Li2AgBrCl2 (Cmc21)
functional: r²SCAN
V_zz(Br): -6.77 ×10²¹ V/m²
Br quadrupolar asymmetry parameter η_Q: 0.49
Br quadrupolar coupling magnitude: 50.5 MHz
highest Br NQR frequency: 26.2 MHz
V_zz(Cl): 3.37 ×10²¹ V/m²
Cl quadrupolar asymmetry parameter η_Q: 0.00

EuHf(PO4)2 (C2/m)
functional: r²SCAN
V_zz(Eu): -12.8 ×10²¹ V/m²
Eu quadrupolar asymmetry parameter η_Q: 0.80
Eu quadrupolar coupling magnitude: 278 MHz
highest Eu NQR frequency: 76.1 MHz
V_zz(Hf): -19.4 ×10²¹ V/m²
Hf quadrupolar asymmetry parameter η_Q: 0.35

Sm3Ni6Ga2 (Im-3m)
functional: r²SCAN
V_zz(Ni): -2.58 ×10²¹ V/m²
Ni quadrupolar asymmetry parameter η_Q: 0.06
Ni quadrupolar coupling magnitude: 10.1 MHz
highest Ni NQR frequency: 5.06 MHz
V_zz(Ga): 3.52 ×10²¹ V/m²
Ga quadrupolar asymmetry parameter η_Q: 0.00

hexagonal dysprosium(III) hydroxide
functional: r²SCAN
V_zz(O): 12.7 ×10²¹ V/m²
O quadrupolar asymmetry parameter η_Q: 0.05
O quadrupolar coupling magnitude: 7.89 MHz
highest O NQR frequency: 2.37 MHz
V_zz(H): 4.51 ×10²¹ V/m²
H quadrupolar asymmetry parameter η_Q: 0.01

La2AuZn4Al3 (P-4m2)
functional: r²SCAN
V_zz(La): 4.57 ×10²¹ V/m²
La quadrupolar asymmetry parameter η_Q: 0.42
La quadrupolar coupling magnitude: 22.8 MHz
highest La NQR frequency: 4.79 MHz

LuB6O9(OH)3 (R3c)
functional: r²SCAN
V_zz(Lu): -9.68 ×10²¹ V/m²
Lu quadrupolar asymmetry parameter η_Q: 0.00
Lu quadrupolar coupling magnitude: 817 MHz
highest Lu NQR frequency: 175 MHz
V_zz(H): 3.63 ×10²¹ V/m²
H quadrupolar asymmetry parameter η_Q: 0.13

Ni2MnTe3 (C2/m)
functional: r²SCAN
V_zz(Mn): -2.54 ×10²¹ V/m²
Mn quadrupolar asymmetry parameter η_Q: 0.06
Mn quadrupolar coupling magnitude: 20.3 MHz
highest Mn NQR frequency: 6.09 MHz

CaLa3Sn2 (Ibam)
functional: r²SCAN
V_zz(Ca): -2.34 ×10²¹ V/m²
Ca quadrupolar asymmetry parameter η_Q: 0.05
Ca quadrupolar coupling magnitude: 2.31 MHz
highest Ca NQR frequency: 0.494 MHz
V_zz(Sn): 3.70 ×10²¹ V/m²
Sn quadrupolar asymmetry parameter η_Q: 0.15

Na3Sr2TcO6 (C2/m)
functional: r²SCAN
V_zz(Sr): 7.70 ×10²¹ V/m²
Sr quadrupolar asymmetry parameter η_Q: 0.32
Sr quadrupolar coupling magnitude: 56.8 MHz
highest Sr NQR frequency: 9.38 MHz
V_zz(Tc): -9.28 ×10²¹ V/m²
Tc quadrupolar asymmetry parameter η_Q: 0.19

PbSbO(PO4) (P-1)
functional: r²SCAN
V_zz(Pb): -13.4 ×10²¹ V/m²
Pb quadrupolar asymmetry parameter η_Q: 0.88
V_zz(Sb): -44.3 ×10²¹ V/m²
Sb quadrupolar asymmetry parameter η_Q: 0.27
Sb quadrupolar coupling magnitude: 582 MHz
highest Sb NQR frequency: 172 MHz

Ba2SrPd2 (P4/mbm)
functional: r²SCAN
V_zz(Ba): 7.53 ×10²¹ V/m²
Ba quadrupolar asymmetry parameter η_Q: 0.77
Ba quadrupolar coupling magnitude: 43.0 MHz
highest Ba NQR frequency: 23.5 MHz
V_zz(Sr): 3.22 ×10²¹ V/m²
Sr quadrupolar asymmetry parameter η_Q: 0.00

LaMn5Si3 (Cmcm)
functional: r²SCAN
V_zz(La): 3.41 ×10²¹ V/m²
La quadrupolar asymmetry parameter η_Q: 0.77
La quadrupolar coupling magnitude: 17.0 MHz
highest La NQR frequency: 3.41 MHz

Eu-123 (Ba2EuCu3O7)
functional: r²SCAN
V_zz(Ba): -10.2 ×10²¹ V/m²
Ba quadrupolar asymmetry parameter η_Q: 0.93
Ba quadrupolar coupling magnitude: 58.2 MHz
highest Ba NQR frequency: 33.0 MHz

LaZrTa3O11 (C2)
functional: r²SCAN
V_zz(Zr): -9.26 ×10²¹ V/m²
Zr quadrupolar asymmetry parameter η_Q: 0.80
Zr quadrupolar coupling magnitude: 39.4 MHz
highest Zr NQR frequency: 10.8 MHz

Na2LaYF8 (I-4m2)
functional: r²SCAN
V_zz(F): 2.00 ×10²¹ V/m²
F quadrupolar asymmetry parameter η_Q: 0.48

Na2BaCeF8 (I-4m2)
functional: r²SCAN
V_zz(F): 3.95 ×10²¹ V/m²
F quadrupolar asymmetry parameter η_Q: 0.20